compound; space group; case; functional; remark; result
outward diffusion of N at the Ru(0001) surface; -; the most weakly bound atom of an adsorbed layer of 10.5 N atoms/nm² (6 per cell), with the others left on the surface, from its most stable site 2.15 to 4.3 Å deep to that up to 2.15 Å deep; r²SCAN+rVV10 on rescaled rev-vdW-DF2 geometries; not checked against measurements; overall barrier (without zero-point energy) 1.16 eV
diamond cubic Si; Fd-3m; Be on Si's site, charge -1, spin 1/2, about C3v symmetry, nucleus: Si with 3 Si at 2.36 Å and 1 Be at 2.37 Å, with the most spin; HSE; "probably depends on the cell's size; the isotropic part lacks core polarization"; "isotropic ²⁹Si hyperfine coupling a -112 MHz; axial ²⁹Si hyperfine coupling b (A∥ = a + 2b) -29.6 MHz"
AlRu; Pm-3m; [1-10] step on the (110) surface, stepped (3 3 -1) surface, 8.9 Å terraces separated by unreconstructed monolayer-high steps, edge termination favored by PBEsol at the middle of the chemical potential range, least coordinated site Al with 7 neighbors, 0.5 Al atoms per period above the bulk-plus-terrace count, evaluated for the Ru atom having 11 neighbors in a 3.09 Å radius; GGA-PBEsol; -; "outward displacement from the bulk site (normal to the vicinal surface) 0.05 Å; mean change in its bond lengths from the bulk 0.3 %; centre of its occupied d states (relative to the Fermi level) -1.94 eV"
amorphous SiO2 surface with an OH density of 4.1 nm⁻²; -; tetraisopropoxohafnium adsorbed, 1.45 nm² of surface per supercell; transition-state theory on r²SCAN+rVV10; "not checked against measurements; one patch of a glass that a learned potential made; the slab has a lower form"; "Arrhenius activation energy of molecular desorption (250 °C) 1.64 eV; log10 of the prefactor of molecular desorption in s⁻¹ (250 °C) 21.3; log10 of the rate constant of molecular desorption in s⁻¹ (150 °C) 1.7; log10 of the rate constant of molecular desorption in s⁻¹ (250 °C) 5.5; log10 of the rate constant of molecular desorption in s⁻¹ (350 °C) 8.0; log10 of the rate constant of molecular desorption in s⁻¹ (450 °C) 9.8"